DFT results

MACE-MPA-0 (machine-learned potential) run on EuCuSb (space group P63/mmc), neutral Cu-on-Sb antisite defect, vs. pure elements, 24 atoms/cell finished: E_f = 2.40 eV
DFT-PBEsol run on caesium hydride (CsH) (space group P-6m2), neutral H monovacancy, 36-atom cell, Cs-rich growth conditions finished: E_f = 0.44 eV
BEEF-vdW run on Mg5Ag4Zn (space group P4/mmm), neutral Zn monovacancy, vs. pure elements, 40 atoms/cell (remark: doubtful: it includes the strain energy of another functional's geometry) finished: E_f = 0.47 eV
SevenNet-l3i5 (machine-learned potential) run on Mn3Fe3Ni (space group R3m), neutral Mn-on-Ni antisite, 28-atom cell, from the pure elements finished: E_f = -0.06 eV
r²SCAN+rVV10 run on LaNiSiN (space group P4/nmm), neutral Si-on-Ni antisite defect, vs. pure elements, 32 atoms/cell finished: E_f = 0.45 eV
BEEF-vdW run on Co2Ni2Si3Ge5 (space group Cm), neutral Ge-on-Si antisite defect (site 2 of 3), vs. pure elements, 36 atoms/cell (remark: doubtful: it includes the strain energy of another functional's geometry) finished: E_f = 0.33 eV
DFT-PBEsol run on MgCdO2 (space group I-42d), neutral O monovacancy, vs. pure elements, 32 atoms/cell finished: E_f = 3.61 eV
DFT-PBEsol run on IrRh4Al5 (space group P4/mmm), neutral Rh vacancy (site 1 of 2), 40-atom cell, from the pure elements finished: E_f = 2.25 eV
DFT-r2SCAN run on Ti3GaC (space group Cmmm), neutral C vacancy, 30-atom cell, from the pure elements finished: E_f = 2.66 eV
MACE-MPA-0 (machine-learned potential) run on Mo2Ir3Co3 (space group Pm), neutral Ir-on-Co antisite defect (site 1 of 3), vs. pure elements, 32 atoms/cell finished: E_f = -0.37 eV
r²SCAN+rVV10 run on BeLa3CrS7 (space group P63), neutral S vacancy (site 1 of 3), 24-atom cell, from the pure elements (remark: not the ground state) finished: E_f = 4.02 eV
DFT-r2SCAN run on PbSn2ZnS4 (space group Cm), neutral S monovacancy (site 4 of 4), vs. pure elements, 32 atoms/cell finished: E_f = 2.37 eV